An O atom (bonded to 3 Ga; 3.26 Å from the defect) at interstitial H (charge -1; as H on metal; nearest metals Ga at 1.5 Å, In at 2.3 Å, Ga at 2.3 Å, Ga at 3.5 Å and Ga at 3.5 Å) in a-In-Ga-O (cation ratio In:Ga = 1:5) was studied in DFT-r2SCAN (remark: not checked against measurements; a learned potential made the glass; usually not the lowest form at this charge; includes a lasting rearrangement of the glass; without the cell's charged background, about 0.2 eV higher per unit of positive charge; with the core hole its sign may differ), where its initial-state O 1s binding-energy shift (relative to its element's mean in the defect-free film) equals -0.42 eV and its initial-state O 1s binding-energy shift (relative to the same atom without the defect) equals -0.33 eV.
Within DFT-r2SCAN, an O atom (bonded to 2 In and 2 Ga; to 2 In and 1 Ga without the defect; 3.67 Å from the defect) at interstitial H (charge -1; as a hydroxyl; nearest metals Ga at 2.5 Å, In at 2.7 Å, Ga at 2.8 Å, Ga at 3.0 Å and In at 3.1 Å) in a-In-Ga-O (cation ratio In:Ga = 1:2) (remark: not checked against measurements; a learned potential made the glass; metals trap two of the electrons, and in HSE06 such forms are almost never as stable as charge +1; without the cell's charged background, about 0.2 eV higher per unit of positive charge; with the core hole its sign may differ) is found to have an initial-state O 1s binding-energy shift (relative to its element's mean in the defect-free film) of -0.18 eV and an initial-state O 1s binding-energy shift (relative to the same atom without the defect) of -0.04 eV.
Within DFT-r2SCAN, an O atom (neighbours Zn at 2.04 Å (which has 4 O), In at 2.12 Å (5 O), In at 2.31 Å (5 O); 2.66 Å from the defect) at interstitial H (charge -1; as H on metal; nearest metals In at 1.9 Å, In at 2.0 Å, In at 2.2 Å, In at 3.0 Å and Zn at 3.3 Å) in a-In-Zn-O (cation ratio In:Zn = 2:1) (remark: not checked against measurements; a learned potential made the glass; usually not the lowest form at this charge; includes a lasting rearrangement of the glass; without the cell's charged background, about 0.2 eV higher per unit of positive charge; with the core hole its sign may differ) is found to have an initial-state O 1s binding-energy shift (relative to its element's mean in the defect-free film) of -0.57 eV and an initial-state O 1s binding-energy shift (relative to the same atom without the defect) of -0.76 eV.
An O atom (bonded to 2 In and 2 Ga; 2.87 Å from the defect) at an O vacancy with one H 4.0 Å away (charge +1; as H on metal; the missing O was bonded to 1 In and 2 Zn; the metals nearest to the vacant site are Zn at 1.8 Å, In at 2.2 Å, Zn at 2.3 Å, In at 2.8 Å and Ga at 3.1 Å) in non-crystalline InGaZnO4 formed by cooling at 270 kelvin per picosecond was studied in DFT-r2SCAN (remark: not checked against measurements; a learned potential made the glass; includes a lasting rearrangement of the glass; without the cell's charged background, about 0.2 eV higher per unit of positive charge; with the core hole its sign may differ), where its initial-state O 1s binding-energy shift (relative to its element's mean in the defect-free film) equals 0.03 eV and its initial-state O 1s binding-energy shift (relative to the same atom without the defect) equals 0.10 eV.
Within DFT-r2SCAN, an O atom (bonded to 3 Ga and 1 Zn; to 2 Ga and 1 Zn without the defect; 3.96 Å from the defect) at interstitial H (charge +1; as a hydroxyl; nearest metals Zn at 2.4 Å, Ga at 2.4 Å, Ga at 2.6 Å, Zn at 2.6 Å and Ga at 2.8 Å) in a-Ga-Zn-O (cation ratio Ga:Zn = 2:1) (remark: not checked against measurements; a learned potential made the glass; includes a lasting rearrangement of the glass; without the cell's charged background, about 0.2 eV higher per unit of positive charge; with the core hole its sign may differ) is found to have an initial-state O 1s binding-energy shift (relative to its element's mean in the defect-free film) of 0.28 eV and an initial-state O 1s binding-energy shift (relative to the same atom without the defect) of 0.17 eV.
Within DFT-r2SCAN, an O atom (bonded to 4 Zn; 2.58 Å from the defect) at interstitial H (charge +1; as a hydroxyl; nearest metals Zn at 2.2 Å, Ga at 2.3 Å, Zn at 2.4 Å, Zn at 2.6 Å and Ga at 2.6 Å) in amorphous Ga-Zn oxide (Ga:Zn = 1:1) (remark: not checked against measurements; a learned potential made the glass; without the cell's charged background, about 0.2 eV higher per unit of positive charge; with the core hole its sign may differ) is found to have an initial-state O 1s binding-energy shift (relative to its element's mean in the defect-free film) of 0.00 eV and an initial-state O 1s binding-energy shift (relative to the same atom without the defect) of 0.32 eV.
An O atom (bonded to 3 Ga; 2.75 Å from the defect) at an O vacancy holding two H (charge +2; as one H on metal and a hydroxyl; the missing O was bonded to 3 Ga; nearest metals Ga at 1.7 Å, Ga at 2.1 Å, Ga at 2.9 Å, Ga at 3.3 Å and Ga at 3.4 Å) in glassy Ga2O3 was studied in DFT-r2SCAN (remark: not checked against measurements; a learned potential made the glass; without the cell's charged background, about 0.2 eV higher per unit of positive charge; with the core hole its sign may differ), where its initial-state O 1s binding-energy shift (relative to its element's mean in the defect-free film) equals 0.35 eV and its initial-state O 1s binding-energy shift (relative to the same atom without the defect) equals 0.20 eV.
Within DFT-r2SCAN, an O atom (bonded to 1 In and 3 Zn; 3.32 Å from the defect) at an O vacancy with one H 4.8 Å away (charge -1; as H on metal; the missing O was bonded to 1 In and 2 Zn; the metals nearest to the vacant site are In at 1.4 Å, Zn at 2.0 Å, Zn at 2.5 Å, Zn at 3.1 Å and Zn at 3.3 Å) in In-Ga-Zn oxide (amorphous, 1:1:2 metal atomic ratio) (remark: not checked against measurements; a learned potential made the glass; metals trap two of the electrons, and in HSE06 such forms are almost never as stable as charge +1; without the cell's charged background, about 0.2 eV higher per unit of positive charge; with the core hole its sign may differ) is found to have an initial-state O 1s binding-energy shift (relative to its element's mean in the defect-free film) of -0.21 eV and an initial-state O 1s binding-energy shift (relative to the same atom without the defect) of -0.21 eV.
An O atom (bonded to 4 In; 2.91 Å from the defect) at interstitial H (charge +1; as a hydroxyl; nearest metals In at 2.4 Å, In at 2.4 Å, In at 2.8 Å, In at 2.9 Å and In at 2.9 Å) in a-In-Ga-O (cation ratio In:Ga = 3:1) was studied in DFT-r2SCAN (remark: not checked against measurements; a learned potential made the glass; without the cell's charged background, about 0.2 eV higher per unit of positive charge; with the core hole its sign may differ), where its initial-state O 1s binding-energy shift (relative to its element's mean in the defect-free film) equals 0.34 eV and its initial-state O 1s binding-energy shift (relative to the same atom without the defect) equals 0.20 eV.
An O atom (bonded to 2 Ga and 1 Zn; 3.64 Å from the defect) at interstitial H (charge -1; as H on metal; nearest metals Zn at 1.6 Å, In at 1.9 Å, Zn at 2.4 Å, Zn at 2.5 Å and Ga at 2.9 Å) in amorphous In-Ga-Zn oxide (In:Ga:Zn = 2:1:3) was studied in DFT-r2SCAN (remark: not checked against measurements; a learned potential made the glass; usually not the lowest form at this charge; without the cell's charged background, about 0.2 eV higher per unit of positive charge; with the core hole its sign may differ), where its initial-state O 1s binding-energy shift (relative to its element's mean in the defect-free film) equals 0.29 eV and its initial-state O 1s binding-energy shift (relative to the same atom without the defect) equals -0.05 eV.
Within DFT-r2SCAN, an O atom (bonded to 1 In and 3 Zn; 2.81 Å from the defect) at an O vacancy with one H 4.1 Å away (charge -1; as H on metal; the missing O was bonded to 2 In and 2 Zn; the metals nearest to the vacant site are Zn at 1.6 Å, In at 1.8 Å, In at 2.5 Å, In at 3.1 Å and Zn at 3.3 Å) in a-In-Zn-O (cation ratio In:Zn = 1:1) (remark: not checked against measurements; a learned potential made the glass; metals trap two of the electrons, and in HSE06 such forms are almost never as stable as charge +1; without the cell's charged background, about 0.2 eV higher per unit of positive charge; with the core hole its sign may differ) is found to have an initial-state O 1s binding-energy shift (relative to its element's mean in the defect-free film) of -0.22 eV and an initial-state O 1s binding-energy shift (relative to the same atom without the defect) of -0.02 eV.
Within DFT-r2SCAN, an O atom (bonded to 1 In and 2 Ga; 2.99 Å from the defect) at interstitial H (charge -1; as a hydroxyl; nearest metals Ga at 2.5 Å, Zn at 2.7 Å, In at 2.7 Å, Ga at 3.0 Å and In at 3.0 Å) in amorphous In-Ga-Zn oxide (In:Ga:Zn = 1:4:1) (remark: not checked against measurements; a learned potential made the glass; it may ionize in a larger cell; metals trap two of the electrons, and in HSE06 such forms are almost never as stable as charge +1; includes a lasting rearrangement of the glass; without the cell's charged background, about 0.2 eV higher per unit of positive charge; with the core hole its sign may differ) is found to have an initial-state O 1s binding-energy shift (relative to its element's mean in the defect-free film) of -0.09 eV and an initial-state O 1s binding-energy shift (relative to the same atom without the defect) of -0.29 eV.